Calculated properties

r²SCAN-D4/SMD//B3LYP-D4 gives the aqueous cleavage of the Si-N bond of Si(SiH3)2(NH2)-NHSiH3 (a cluster model of silicon-rich nitride) by water (helped by H3PO4) (associative pathway, 3 additional explicit waters, etchant concentration 1 mol/L) (remark: this method missed its lab check) a Gibbs energy of the fourth intermediate relative to the separated reactants (adduct, 25 °C) of -11.9 kJ/mol, a Gibbs energy of the fifth transition state relative to the separated reactants (Si-O breaks, 25 °C) of 12.6 kJ/mol, a Gibbs energy of the fifth intermediate relative to the separated reactants (adduct, 25 °C) of -14.6 kJ/mol and a Gibbs energy of the product complex relative to the separated reactants (25 °C) of -38.2 kJ/mol.

HSE06 on r²SCAN geometries predicts that a Zn atom (neighbours O at 1.94, 2.02 and 2.10 Å; H at 1.63 Å; nearest metal Ga at 2.86 Å; 1.63 Å from the defect) at an O vacancy holding two H (charge +2; as one H on metal and a hydroxyl; the missing O was bonded to 2 Ga and 2 Zn; nearest metals Ga at 1.9 Å, Zn at 1.9 Å, Ga at 2.4 Å, Zn at 2.5 Å and Zn at 3.3 Å) in amorphous Ga-Zn oxide (Ga:Zn = 2:1) (remark: such values missed their lab check; a learned potential made the glass) has a quadrupole coupling C_Q of ⁶⁷Zn of 25.2 MHz and a field-gradient asymmetry η of 0.37.